DFT (PBEsol) gives Pt$_{2}$In$_{3}$(10$\bar{1}$0) surface (No. 164) (3.9 Å film) a D(E) averaged from about 0.2 eV below to about 0.2 eV above E$_{F}$ of 0.696 states/eV per atom. DFT (PBEsol) gives a thin (110)-oriented layer of TiAg$_{2}$Al (about 8 Å thick) (remark: doubtful) a D(E) averaged from about 0.2 eV below to about 0.2 eV above E$_{F}$ of 0.794 states/eV per atom, an electron spin polarization in an energy window around E$_{F}$ of 15.03 % and a largest atomic spin magnetic moment of 1.211 μ_B. r²SCAN+rVV10 gives NiSnSb(010) surface (No. 31) (10.9 Å film) (remark: doubtful) a D(E) averaged from about 0.2 eV below to about 0.2 eV above E$_{F}$ of 0.529 states/eV per atom. HSE06 hybrid DFT predicts that Zr2AuAg (P4/mmm) has a D(E) averaged from about 0.2 eV below to about 0.2 eV above E$_{F}$ of 0.932 states/eV per atom and a mean Fermi speed of 5.362 10⁵ m/s. r2SCAN meta-GGA gives CaPtPdGa$_{5}$(100) surface (No. 44) (9.8 Å film) a D(E) averaged from about 0.2 eV below to about 0.2 eV above E$_{F}$ of 0.390 states/eV per atom. r2SCAN meta-GGA gives the (001) surface of LaPtGe2 (Cmcm) (11.0 Å film) a D(E) averaged from about 0.2 eV below to about 0.2 eV above E$_{F}$ of 0.508 states/eV per atom. r2SCAN meta-GGA predicts that Ca$_{2}$N$_{2}$I(010) surface (No. 15) (4.1 Å film) has a D(E) averaged from about 0.2 eV below to about 0.2 eV above E$_{F}$ of 0.401 states/eV per atom. DFT (PBEsol) predicts that YScInAl(110) surface (No. 216) (5.0 Å film) has a D(E) averaged from about 0.2 eV below to about 0.2 eV above E$_{F}$ of 0.949 states/eV per atom. optB86b-vdW predicts that a thin (101)-oriented layer of PdAuAl$_{4}$ (about 14 Å thick ({111} on the underlying cubic axes), with Ga for the outermost Al) (remark: doubtful) has a D(E) averaged from about 0.2 eV below to about 0.2 eV above E$_{F}$ of 0.435 states/eV per atom. DFT-LDA gives the (001) surface of Pd2Au2Al (I4/mmm) (9.0 Å film) a D(E) averaged from about 0.2 eV below to about 0.2 eV above E$_{F}$ of 0.273 states/eV per atom. HSE06 hybrid DFT gives RhGa$_{4}$(110) surface (No. 114) (10.5 Å film) a D(E) averaged from about 0.2 eV below to about 0.2 eV above E$_{F}$ of 0.227 states/eV per atom. DFT (PBEsol) predicts that La$_{4}$YGa$_{5}$ (No. 123) has a D(E) averaged from about 0.2 eV below to about 0.2 eV above E$_{F}$ of 0.584 states/eV per atom, a G$_{H}$ of 30.87 GPa, a VRH Young's modulus of 79.30 GPa, a stiffness matrix element C11 of 84.95 GPa, a stiffness matrix element C12 of 47.53 GPa and a stiffness matrix element C13 of 51.06 GPa. r²SCAN+SOC gives the (110) surface of Nb5Mo4Al (P4/mmm) (4.6 Å film) a D(E) averaged from about 0.2 eV below to about 0.2 eV above E$_{F}$ of 1.079 states/eV per atom. r2SCAN meta-GGA predicts that WNi$_{2}$(10$\bar{1}$0) surface (No. 191) (7.0 Å film) has a D(E) averaged from about 0.2 eV below to about 0.2 eV above E$_{F}$ of 0.950 states/eV per atom. DFT (PBEsol) gives the (010) surface of NiCu5Al4 (Cm) (6.1 Å film) (remark: doubtful) a D(E) averaged from about 0.2 eV below to about 0.2 eV above E$_{F}$ of 0.510 states/eV per atom. HSE06 hybrid DFT gives La$_{3}$Mn$_{2}$N$_{5}$ (No. 71) (remark: not the ground state) a D(E) averaged from about 0.2 eV below to about 0.2 eV above E$_{F}$ of 0.207 states/eV per atom, an electron spin polarization in an energy window around E$_{F}$ of -82.53 % and a largest atomic spin magnetic moment of 3.116 μ_B. HSEsol gives the (110) surface of VPt8 (I4/mmm) (11.7 Å film) a D(E) averaged from about 0.2 eV below to about 0.2 eV above E$_{F}$ of 0.777 states/eV per atom. r2SCAN meta-GGA gives YbAl$_{2}$Ge$_{2}$(0001) surface (No. 164) (6.7 Å film) (remark: 4f levels left out) a D(E) averaged from about 0.2 eV below to about 0.2 eV above E$_{F}$ of 2.898 states/eV per atom. r²SCAN+rVV10 gives FeCo$_{4}$Ni$_{4}$(001) surface (No. 139) (3.5 Å film) (remark: doubtful) a D(E) averaged from about 0.2 eV below to about 0.2 eV above E$_{F}$ of 0.746 states/eV per atom and an electron spin polarization in an energy window around E$_{F}$ of -81.70 %. HSE06 hybrid DFT predicts that Y$_{3}$PdZn$_{3}$Ge$_{2}$(10$\bar{1}$0) surface (No. 189) (11.8 Å film) has a D(E) averaged from about 0.2 eV below to about 0.2 eV above E$_{F}$ of 0.317 states/eV per atom. BEEF-vdW gives a thin (001)-oriented layer of ScPdIn$_{2}$ (about 11 Å thick (on the ordered crystal's own axes)) a D(E) averaged from about 0.2 eV below to about 0.2 eV above E$_{F}$ of 0.634 states/eV per atom. r2SCAN meta-GGA predicts that the (100) surface of Pt2Ni5Ga2 (C2/m) (10.5 Å film) has a D(E) averaged from about 0.2 eV below to about 0.2 eV above E$_{F}$ of 1.240 states/eV per atom. vdW-DF3-opt2 predicts that CaZn$_{2}$Si$_{2}$(100) surface (No. 139) (8.3 Å film) (remark: doubtful) has a D(E) averaged from about 0.2 eV below to about 0.2 eV above E$_{F}$ of 0.311 states/eV per atom. r2SCAN meta-GGA gives Au$_{3}$Ag$_{2}$In$_{2}$ (No. 12) a D(E) averaged from about 0.2 eV below to about 0.2 eV above E$_{F}$ of 0.259 states/eV per atom.